First-principles data

optB88-vdW run on Ca4La4IrRu [I4/mmm] finished: theoretical band gap = 0.00 eV
DFT (r2SCAN) run on SnSiGe2 [P3m1], +1.5% uniaxial strain along [1-100] finished: lowest ω_opt(Γ) (< 0 if imaginary) = 35.91 cm⁻¹
PBE0+SOC run on Sc2Se3 [Pnma] finished: theoretical band gap = 1.50 eV; vs measured: Sc2Se3 (Fddd): band gap 2.13 eV
DFT (r2SCAN) run on rhombohedral HfHgCl6 [#148] (remark: without LO-TO splitting) finished: top zone-centre optical mode = 340 cm⁻¹
DFT (r2SCAN) run on MgHgPb2P4 [I-4] finished: calculated density = 5.924 g/cm3, mean NN distance = 2.568 Å, cell parameter a = 5.988 Å, lattice parameter c = 11.93 Å, average bond length from Pb to its 4 closest atoms = 2.624 Å
DFT (PBEsol) run on rhombohedral Au3Sr2Ge [#166] (remark: without LO-TO splitting) finished: top zone-centre optical mode = 159 cm⁻¹
DFT (PBEsol) run on NiAs-type BiRh (remark: without LO-TO splitting) finished: top zone-centre optical mode = 204 cm⁻¹
DFT (r2SCAN) run on hexagonal In2Pd3Ge [#191] finished: lowest ω_opt(Γ) (< 0 if imaginary) = -110.8 cm⁻¹
DFT (PBEsol) run on Na2MnSnS4 [I-4] finished: calculated density = 2.925 g/cm3, mean NN distance = 2.465 Å, cell parameter a = 6.439 Å, lattice parameter c = 9.526 Å, average nearest-neighbor distance at the 4-coordinate S site = 2.583 Å
DFT (PBEsol) run on tetragonal TlGaOs [#107] finished: incompressibility = 110 GPa
DFT (PBEsol) run on hexagonal Ca3Sr3As4P2 [#189] finished: stiffness matrix element C44 = 30.47 GPa, highest zone-center phonon frequency of the computed cell = 350.1 cm⁻¹, enthalpy of mixing ΔH_mix from the P-62m end members Ca3As2P and Sr3As2P = 12.99 meV/atom, Hill-averaged Poisson ratio = 0.259, longitudinal wave velocity of the polycrystalline aggregate = 4.742 km/s, v_t (polycrystal) = 2.705 km/s
HISS run on ReIn [P6/mmm] finished: stiffness matrix element C33 = 323.9 GPa, stiffness matrix element C44 = 54.86 GPa, Hill-averaged Poisson ratio = 0.289, longitudinal wave velocity of the polycrystalline aggregate = 4.905 km/s, v_t (polycrystal) = 2.674 km/s, Θ_D (elastic) = 326.7 K